Computed values

Task: estimate the r2SCAN+rVV10//rev-vdW-DF2 result for the reaction Pt(MeCp)(CH3)3(g) + 26 H2O2(g) → Pt(s) + 9 CO2(g) + 34 H2O(g) (remark: this method missed its lab check, putting depositions too far uphill).
Answer: electronic energy change of the reaction, ΔE -84.26 eV, reaction free energy at 200 °C with each gas at 1 bar -94.84 eV, reaction free energy at 300 °C with each gas at 1 bar -96.94 eV and reaction free energy at 400 °C with each gas at 1 bar -98.97 eV

Task: estimate the rev-vdW-DF2 result for the band of the bend of NH bonded to three Hf (mixed with the twist of NH2 bonded to two Hf; bend of OH bonded to three Hf; the lower in wavenumber of 2 such; 2 modes per cell) at the reacting site after the step N-H* + HfCl4 → N-HfCl3* + HCl on amine-functionalized monoclinic HfO2(001) (3.8 bridging NH2 per nm², 3.8 bridging OH per nm²) (lateral cell size 1.1 nm²) (remark: not checked against measurements; the product may have lower forms).
Answer: IR intensity per cell from the dynamic dipole normal to the surface 25 km/mol

Q: What does r2SCAN on HSE06 geometries give for silver substituting for silicon (Ag_Si) in 3C-silicon carbide (3C polytype, charge +1, spin 1, about C3v symmetry, nucleus: C with 3 Si at 1.85 to 1.88 Å and 1 Ag at 2.13 Å, with the most spin, mean of 3 alike)?
A: The integrated spin magnetization in the atom's Voronoi volume is 0.392 electrons.

Task: estimate the GGA-PBEsol result for tin-doped tetragonal-phase ZrO2 (P42/nmc), doping level 6.25% of cation sites (coherent with the (001) plane of the polar phase at -2% biaxial strain, in its own most stable orientation, one SQS supercell (Zr30Sn2O64)) (remark: the same calculation in r2SCAN+rVV10 missed its lab check).
Answer: energy relative to the polar o-phase (Pca2_1) film 17.6 meV per formula unit

Q: What does GGA-PBEsol give for a 5-atom Sb cluster on bare β-Si3N4(0001) (lowest form found, unreacted with the surface) (remark: the same calculation in r2SCAN+rVV10 missed its lab check; the surface is metastable, as it has a lower form)?
A: The Eb = [n E_adatom/slab − E_cluster/slab − (n − 1) E_slab]/n is 0.62 eV, the adatom detachment energy (one atom, final state an isolated adatom) is -0.48 eV and the binding energy per atom relative to free atoms (positive = bound) is 3.92 eV.

Task: estimate the r²SCAN result for an O atom (bonded to 3 Ga at 1.85 to 1.95 Å) in In-Ga-O in the amorphous phase (In:Ga at. ratio 1:5) (defect-free, melt-quenched sample 7) (remark: such values missed their lab check; a learned potential made the glass).
Answer: electric quadrupole coupling constant C_Q of the O-17 nucleus 6.57 MHz and quadrupole asymmetry parameter η 0.52

Task: estimate the r²SCAN result for Pb at the Σ3 (112)[1-10] symmetric tilt grain boundary in bcc Mo (substituting on the most compressed Mo site, one solute atom per 0.73 nm²) (remark: this method missed its lab check).
Answer: ΔE_seg (bulk Mo substitutional reference, negative = exothermic segregation) -0.06 eV

Q: What does r2SCAN+rVV10 give for the clean W(100) surface after uptake of 20.0 F atoms/nm² (lateral cell area of 0.80 nm²) (remark: a rebuilt layer, which a real surface needn't reach; from a provisional projection; r2SCAN+rVV10's magnetism here may be an artefact)?
A: The average back-bond ICOHP to W before surface modification (bonds that stay intact, surface W that receives 3 added F) is -2.54 eV and the final-state average ICOHP of the unbroken back bonds to W of surface W atoms having 3 added F neighbours is -2.08 eV.

Q: What does r²SCAN give for an O atom (bonded to 1 In, 1 Ga and 1 Zn; to 1 In, 2 Ga and 1 Zn without the defect; 2.95 Å from the defect) at interstitial H (charge +1; as a hydroxyl; nearest metals Zn at 2.4 Å, Ga at 2.4 Å, Zn at 2.6 Å, In at 2.7 Å and Ga at 3.3 Å) in non-crystalline In–Ga–Zn oxide with [In]:[Ga]:[Zn] = 1:1:4 (remark: not checked against measurements; a learned potential made the glass; includes a lasting rearrangement of the glass; without the cell's charged background, about 0.2 eV higher per unit of positive charge; with the core hole its sign may differ)?
A: The initial-state O 1s binding energy relative to the average for oxygen in the defect-free film is -0.10 eV and the initial-state ΔBE(O 1s) vs. the same atom without the defect is -0.36 eV.

Task: estimate the PBE0-D3(BJ) on r2SCAN+rVV10 geometries result for one Cl2 molecule in bond-switch-generated a-SiO2 of normal density (at one cell's bottleneck, in a ring of 7 Si and 7 O atoms, centred 1.94 Å from the nearest atom of the undisturbed glass, closest contact Cl to O 2.66 Å) (remark: not checked against measurements; the glass is a bond-switching model).
Answer: permeation barrier (highest point on the lowest-barrier path through the glass, relative to the free gas) 1.84 eV and diffusion activation energy ED (maximum along the most favourable pathway through the glass, measured from the most stable site) 2.39 eV

Task: estimate the HSE06-D3(BJ)//r2SCAN+rVV10 with a ωB97M-V cluster correction result for the etch step (*Ge)3GeH + CF3(g) → (*Ge)3Ge• + CHF3(g) (CF3• taking H) on H-terminated Ge(111) (one H per surface Ge atom) (periodic slab with a lateral area of 1.25 nm²) (remark: r2SCAN+rVV10 missed its lab check on barriers; no saddle was found; semilocal DFT tends to lower or remove radicals' barriers; the barrier from the intact adsorbed state is unknown).
Answer: overall energy barrier (largest increase from any state to a subsequent one, including desorption) 0.13 eV

Task: estimate the r2SCAN ΔSCF on r2SCAN+rVV10 geometries result for a C atom (in C4H12NSi; bonded to 3 H and Si; one of 2 alike) of reacted SiMe3(NMe2) (split into C4H12NSi (on C) and CH3 (on C)) on diamond(100)-2×1, clean, symmetric-dimer model (coverage = 0.99/nm2) (remark: not checked against measurements; other products may be lower).
Answer: shift in carbon 1s binding energy from its value for C bonded to 3 H and one Si in N,N-dimethyltrimethylsilylamine vapour 0.13 eV, C 1s XPS binding energy shift due to initial-state effects, relative to C attached to 3 H and Si in N-(trimethylsilyl)dimethylamine (TMSDMA) vapor 1.47 eV and ΔBE_FS(C 1s) (final-state term, vs C bonded to 3 H and Si in gas-phase Me3SiNMe2) -1.34 eV

Task: estimate the PBEsol ΔSCF on r2SCAN+rVV10 geometries result for an S atom (bonded to 2 O, and to 2 Ru of the surface) of intact adsorbed SO2 on Ru(0001), with a quarter layer of O in hcp hollows (2×2) (coverage 0.99 per nm²) (remark: not checked against measurements).
Answer: S 2p3/2 BE shift from S with 2 bonded O neighbors in SO2 vapor (WF of the adsorbate-free surface added) -4.37 eV

Task: estimate the vdW-DF2 result for CHF3 on clean Ni(111) (molecularly adsorbed at 1.20 per nm²) (remark: the same calculation in r2SCAN+rVV10 missed its lab check).
Answer: adsorption energy E_ads (negative = exothermic) -0.18 eV

Task: estimate the ωB97M-V/SMD//B3LYP-D4 result for aqueous Y-O scission with H3PO4 as the etching species (YF2(H2O)-OY(OH)2(H2O) cluster for Y2O3) (3 additional explicit water molecules, 1 M etchant, pathway in which the metal first binds the incoming group) (remark: this method missed its lab check; includes the metal's uptake of water; the metal may hold too few waters; forms with a further bridge, which can be much lower, were left out).
Answer: electronic energy of the product complex relative to the isolated reactants -241.2 kJ/mol

Q: What does ωB97X-D3(BJ) give for the encounter complex of Ta(CH3)3Cl2 and SiHCl preceding the gas-phase insertion that yields Ta(SiHCl2)(CH3)3Cl (2S+1 = 1)?
A: The tantalum–chlorine distance for the bond that the reaction cleaves is 2.52 Å, the Ta-Cl Mayer bond order (bond broken by the reaction) is 0.57, the separation of the tantalum and silicon atoms between which the reaction forms a bond is 3.20 Å, the Mayer bond order for the tantalum–silicon bond established in the course of the reaction is 0.21, the separation of the silicon and chlorine atoms between which the reaction forms a bond is 2.29 Å and the Mayer bond order for the silicon–chlorine bond established in the course of the reaction is 0.69.